Calculated properties

We ran r²SCAN+D3(BJ) on Rb2CaH2Cl2 in P4/mmm (on the lattice of K2CaH2Cl2) and found that its calculated smallest direct gap is 4.221 eV.

When MoW₃S₂Se₆ in P3m1 is calculated with HSE06+D3(BJ)-ATM, the calculated smallest direct gap is 1.834 eV.